* monoclinic hafnia in P21/c, Au-for-Hf substitution, net spin 0 μB at charge -1 and 1 μB at charge -2: r²SCAN (remark: the host also self-traps holes; such barriers missed their lab check, and real ones can be far lower) classical capture barrier from the configuration-coordinate curves (hole capture at charge -2) 0.64 eV, Marcus capture barrier (hole capture at charge -2) 0.46 eV